Computed values

Calculations on *CHCHCHCHCH → *CHCHCCHCH + *H on theta-CuAl₂(001) (Al-terminated) with r2SCAN+rVV10//rev-vdW-DF2 (remark: not checked against measurements) yield a reaction energy for separately adsorbed reactants and products of 0.19 eV.
Calculations on the Al-on-Ru substitutional defect at a CsCl-type RuAl asymmetric grain boundary (Σ27, 35.4°, (1 4̄ 1)/(1̄1 4̄ 5)) (lowest-energy candidate structure, antisites per unit area: 3.53 nm⁻²) with r2SCAN + Landauer transport (remark: this method missed its lab check on pure metals' clean boundaries; includes any change in the boundary's own structure) yield a solute-induced increase in specific grain boundary resistance of 0.114 fΩ m².
With HSE06-D3(BJ)//r2SCAN+rVV10, we obtain for the reaction ZnBr* + F* → Zn vacancy + ZnFBr(g) at a top Zn atom (originally bonded to 4 F and 1 O) on fluorinated ZnO(101̄0) in the wurtzite structure, 11.9×10¹⁴ F/cm² (periodic surface cell, 1.34 nm² in area) (remark: not checked against measurements; the surface is metastable, as it has a lower form) an energy to desorb the etch product of 2.60 eV.
With transition-state theory on HSE06-D3(BJ)//r2SCAN+rVV10, we obtain for aniline adsorbed on 4H-SiC(0001) surface with each outermost Si atom capped by a single H (0.98 nm² of surface per supercell) (remark: not checked against measurements; on the hexagonally stacked one of this polytype's two terraces) an Arrhenius desorption activation energy of the intact molecule at 250 °C of 0.47 eV, a 150 °C rate constant for desorption as the intact molecule, as log10(k/s⁻¹) of 10.7, a 250 °C rate constant for desorption as the intact molecule, as log10(k/s⁻¹) of 11.8, a 350 °C rate constant for desorption as the intact molecule, as log10(k/s⁻¹) of 12.5 and a 450 °C rate constant for desorption as the intact molecule, as log10(k/s⁻¹) of 13.0.
With HSE06 on r2SCAN+rVV10 geometries, we obtain for aluminum substituted on the hafnium site at the 180° domain wall on (100) in ferroelectric Pca2_1 HfO₂ (with the tetragonal pattern reversed and the polar layers in register, charge -1, defect at (0, 0, 0) of the non-polar parent's cell, one defect per 51 Å² of wall) (remark: not checked against measurements; the wall slides freely from some places; the wall is held partway through a step, so it depends on the defects' spacing; uncorrected for its images' field, which can attract the wall) an E_b to the domain wall (positive if attractive) of 0.279 eV.
Calculations on an In atom (bonded to 6 O at 2.10 to 2.26 Å) in a-In-Zn-O (cation ratio In:Zn = 1:1) (quenched sample no. 4, free of defects) with HSE06 on r2SCAN geometries (remark: such values missed their lab check, which had only other elements; a learned potential made the glass) yield a ¹¹⁵In C_Q of 145 MHz.
Calculations on the reaction MoF6 → MoF5* + F* on bare Cu(100) (1.01 nm² cell) with r2SCAN+rVV10 (remark: this method missed its lab check on barriers) yield an activation energy E_a referenced to the adsorbed state of 0.80 eV and an E_TS − E(separated reactants) of -1.17 eV.
With transition-state theory with Eckart tunneling on CCSD(T)//ωB97X-D3(BJ), we obtain for the gas-phase reaction HN(CH3)2 + cyclo[OSiH2OSiH2] → CH3N(CH3)SiH2OSiH2OH (second reactant: a molecular model of a siloxane ring of two Si; surface modeled: silica) (remark: not checked against measurements; overstated, as the saddle lies below the reactants) a log10 k_HPL at 100 °C (k in cm³/molecule/s) of -15.5, a log10 k_HPL at 200 °C (k in cm³/molecule/s) of -15.2, a log10 k_HPL at 300 °C (k in cm³/molecule/s) of -15.0 and a log10 k_HPL at 400 °C (k in cm³/molecule/s) of -14.9.
Calculations on the gas-phase dissociation Mo(NtBu)2Cl⁻ → Mo(NtBu)Cl + NtBu⁻ with ωB97M-V//ωB97X-D3(BJ) (remark: not checked against measurements) yield a dissociation energy at 0 K of 5.77 eV.
Calculations on Cd on Si's site in Si2ON2 (space group Cmc21) with DD-RSH-CAM yield a nearest-neighbour distance d_NN of Cd (neighbour: O), charge +4 of 2.19 Å, a cadmium displacement from the lattice site in the +4 charge state of 2.85 Å, a nearest-neighbour distance d_NN of Cd (neighbour: O), charge +2 of 2.07 Å, a cadmium displacement from the lattice site in the +2 charge state of 2.11 Å, a nearest-neighbour distance d_NN of Cd (neighbour: O), charge 0 of 1.96 Å and a cadmium displacement from the lattice site in the 0 charge state of 0.45 Å.
Calculations on Ru_Ga in wurtzite GaN (space group #186) (total spin moment of 1 μB in the 0 charge state and 2 μB in the -1 charge state, with a metastable structure in the -1 charge state) with r²SCAN (remark: one charge would lose its carrier to a band; such energies were too low in their lab check) yield a Franck-Condon photoionization energy for electron release from charge -1 of 0.35 eV and a vertical PL energy, valence band hole captured by the defect at q = -1 of 2.02 eV.
With HSE06, we obtain for Crᵢ in cubic BAs (space group #216) a nearest-neighbour distance d_NN of Cr (neighbour: B), charge +2 of 2.15 Å, a nearest-neighbour distance d_NN of Cr (neighbour: B), charge +1 of 2.16 Å and a nearest-neighbour distance d_NN of Cr (neighbour: B), charge 0 of 2.06 Å.
Calculations on a Cu adatom on Co(0001) (no reaction with the surface) with r2SCAN+rVV10 (remark: this method missed its lab check) yield an energy required to remove the adatom from the surface to vacuum as a free atom of 3.38 eV.
With RPBE ΔSCF on r2SCAN+rVV10 geometries, we obtain for a Hf atom (bonded to 4 N, and to 2 Si of the surface) of intact adsorbed Hf(NMe2)4 on bare TiSi₂ (001) substrate (C54 phase) (at a coverage of 0.64/nm²) (remark: its lab check passed, but had no case like this; the thin slab distorts; the surface is metastable, as it has a lower form; its calibration, in a metal, may not carry over; less sure for a transition metal in a compound) a Hf 4f7/2 core-electron binding energy (CEBE) from E_F on a scale anchored to one measured line of 15.30 eV.
Calculations on an isolated neutral Ti–Cs atom pair (screened-to-unscreened ratio of the internuclear potential, for the lowest state found) with scalar-relativistic r2SCAN (remark: not checked against measurements) yield an interatomic screening function at 0.7 Å separation of 0.0259, an interatomic screening function at 0.8 Å separation of 0.0188 and an interatomic screening function at 0.9 Å separation of 0.0141.
Calculations on the product complex for the gas-phase protonolysis reaction Al(CH₃)₂Cl + HI → Al(CH₃)₂I + HCl (S = 0) with ωB97M-V//ωB97X-D3(BJ) (remark: not checked against measurements) yield an enthalpy relative to the separated reactants at 298 K of -14.2 kJ/mol.